Calculated properties

compound, system, functional, remark, result
polar o-ZrO2 with 3.12% of the cations replaced by Mg and 1.56% of the O sites left vacant as compensation, "(001) growth plane, -1% biaxial strain, disorder represented by a single quasi-random Zr31MgO63 supercell", r2SCAN+rVV10, -, mean Born effective charge of Mg 2.28 e; mean Born effective charge of Zr 5.34 e; mean Born effective charge of O -2.67 e
t-ZrO2:Mg (P42/nmc) with 9.38% Mg on the cation sublattice and 4.69% charge-compensating V_O on the O sublattice, "fully relaxed Zr29Mg3O61 supercell, one special quasi-random structure", r2SCAN+rVV10, -, mean Born effective charge of Mg 2.30 e; mean Born effective charge of Zr 5.35 e; mean Born effective charge of O -2.66 e
t-HfO2:Mg (P42/nmc) with 3.12% Mg on the cation sublattice and 1.56% charge-compensating V_O on the O sublattice, "on a (001) polar-phase template at -3% epitaxial strain, in its own energetically favored orientation, one Hf31MgO63 quasirandom configuration", r2SCAN+rVV10, "the tetragonal cell is distorted, and is tetragonal only on average", mean Born effective charge of Mg 2.24 e; mean Born effective charge of Hf 5.20 e; mean Born effective charge of O -2.59 e
polar o-ZrO2 with 6.25% of the cations replaced by Mg and 3.12% of the O sites left vacant as compensation, "(111) growth plane, 0% biaxial strain, disorder represented by a single quasi-random Zr30Mg2O62 supercell", r2SCAN+rVV10, -, mean Born effective charge of Mg 2.28 e; mean Born effective charge of Zr 5.30 e; mean Born effective charge of O -2.64 e
polar orthorhombic (Pca21) HfO2 with Mg on 6.25% of the cation sites and compensating vacancies on 3.12% of the O sites, "(001) film at 0% biaxial strain, one quasi-random Hf30Mg2O62 cell", r2SCAN+rVV10, -, mean Born effective charge of Mg 2.26 e; mean Born effective charge of Hf 5.14 e; mean Born effective charge of O -2.56 e
"Mg-doped m-Hf0.5Zr0.5O2 (P21/c), 3.12 cat% Mg, with 1.56% compensating O vacancies", "on a (111) polar-phase template at +3% epitaxial strain, in its own energetically favored orientation, one Zr16Hf15MgO63 quasirandom configuration", r2SCAN+rVV10, -, mean Born effective charge of Mg 2.28 e; mean Born effective charge of Hf 5.16 e; mean Born effective charge of Zr 5.24 e; mean Born effective charge of O -2.59 e
"w-ZnO:Mg with Mg at 50% of cation sites, filling adjacent (0001) cation layers successively", "no applied stress or strain, modeled with a Zn24Mg24O48 cell", r2SCAN+rVV10, -, mean Born effective charge of Mg (perpendicular to c) 1.80 e; mean Born effective charge of Mg (along c) 2.12 e; mean Born effective charge of Zn (perpendicular to c) 2.08 e; mean Born effective charge of Zn (along c) 1.84 e; mean Born effective charge of O (perpendicular to c) -1.94 e; mean Born effective charge of O (along c) -1.98 e
"wurtzite Al0.67Sc0.33N alloyed with Mg and Ti at 4.17% and 4.17% of the cation sites, respectively", "fully relaxed Al28Sc16Ti2Mg2N48 supercell, one special quasi-random structure", r2SCAN+rVV10, -, mean Born effective charge of Mg (perpendicular to c) 1.84 e; mean Born effective charge of Mg (along c) 1.98 e; mean Born effective charge of N (perpendicular to c) -2.78 e; mean Born effective charge of N (along c) -2.97 e
t-Hf0.5Zr0.5O2:Mg (P42/nmc) with 3.12% Mg on the cation sublattice and 1.56% charge-compensating V_O on the O sublattice, "fully relaxed Zr16Hf15MgO63 supercell, one special quasi-random structure", r2SCAN+rVV10, "the cell is held, and may deform if free", mean Born effective charge of Mg 2.30 e; mean Born effective charge of Hf 5.26 e; mean Born effective charge of Zr 5.38 e; mean Born effective charge of O -2.66 e
"w-ZnO:Mg with Mg at 25% of cation sites, filling adjacent (0001) cation layers successively", "no applied stress or strain, modeled with a Zn36Mg12O48 cell", r2SCAN+rVV10, -, mean Born effective charge of Mg (perpendicular to c) 1.80 e; mean Born effective charge of Mg (along c) 2.22 e; mean Born effective charge of Zn (perpendicular to c) 2.08 e; mean Born effective charge of Zn (along c) 1.98 e; mean Born effective charge of O (perpendicular to c) -2.01 e; mean Born effective charge of O (along c) -2.04 e
P42/nmc tetragonal ZrO2 containing 3.12% magnesium and 3.12% tungsten on the metal sites, "fully relaxed Zr30MgWO64 supercell, one special quasi-random structure", r2SCAN+rVV10, -, mean Born effective charge of Mg 2.33 e; mean Born effective charge of Zr 5.43 e; mean Born effective charge of W 6.85 e; mean Born effective charge of O -2.69 e